DFT results

reaction Mo((CH3)3CN)2Cl2* + Si(CH3)3* → Mo((CH3)3CN)2Cl* + SiCl(CH3)3* on Mo(110); RPBE//rev-vdW-DF2; activation energy relative to the separately adsorbed reactants: 1.77 eV
reaction of adsorbed hfac with adsorbed NH3 to give adsorbed Hhfac and adsorbed NH2 on Rh(211), Hhfac: hexafluoroacetylacetone (enol), hfac: hexafluoroacetylacetonate; RPBE//rev-vdW-DF2 (remark: a lower minimum lies just before the saddle); activation energy relative to the separately adsorbed reactants: 1.03 eV
step in which adsorbed CHNC(CH3)NC and adsorbed O react to give adsorbed CNC(CH3)NC and adsorbed OH on Ru(10-15); rev-vdW-DF2 (remark: this method missed its lab check); activation energy relative to the separately adsorbed reactants: 1.59 eV
the reaction CH2CHCH* + O* → CH2CHC* + OH* on Ir(211); RPBE//rev-vdW-DF2 (remark: a much lower path may exist); activation energy relative to the separately adsorbed reactants: 2.25 eV
the reaction Ni(dmap)2* + H* → Ni(dmap)* + Hdmap* on Ni-terminated δ-Ni2Si(100) (axes b < a < c), Hdmap: 1-dimethylamino-2-propanol, dmap: 1-dimethylamino-2-propoxide; optB88-vdW//rev-vdW-DF2 (remark: the same calculation in rev-vdW-DF2 missed its lab check; a lower path, on which other bonds change too, may exist; only an estimate, as no saddle converged); activation energy relative to the separately adsorbed reactants: 1.22 eV
reaction MoCp2* + H* → Mo(Cp)* + CpH* on Si-terminated tetragonal MoSi2(112); RPBE//rev-vdW-DF2 (remark: the surface itself rearranges; the saddle is only one stage's, and another may be higher; DFT didn't follow the whole path); activation energy relative to the separately adsorbed reactants: 1.33 eV
the reaction Si2H6* + F* → SiH3SiH2* + HF* on Si-terminated NbSi2(10-12); r²SCAN+rVV10//rev-vdW-DF2 (remark: the same calculation in rev-vdW-DF2 missed its lab check); activation energy relative to the separately adsorbed reactants: 1.66 eV
reaction TiNCl* + H* → TiN* + HCl* on N/Ti-terminated TiN(100); rev-vdW-DF2 (remark: this method missed its lab check; freeing the products takes more than this barrier; a lower minimum lies just before the saddle; only an estimate, as no saddle converged; a reactant or product has no intact minimum); activation energy relative to the separately adsorbed reactants: 2.05 eV
the reaction AlH(CH3)2* + RhCl(PF3)2* → AlH(CH3)2Cl* + Rh(PF3)2* on Al/Rh-terminated RhAl(110); rev-vdW-DF2 (remark: this method missed its lab check; a bond is so stretched that an adsorbate may be little more than its pieces; the barrier may be far too high, as the path may not begin at the reactant's lowest pose; only an estimate, as no saddle converged); activation energy relative to the separately adsorbed reactants: 1.50 eV
MoF2* + H* → MoF* + HF* on Si-terminated Mo3Si(110); r²SCAN+rVV10//rev-vdW-DF2 (remark: the same calculation in rev-vdW-DF2 missed its lab check; the saddle is only one stage's, and another may be higher; DFT didn't follow the whole path); activation energy relative to the separately adsorbed reactants: 1.31 eV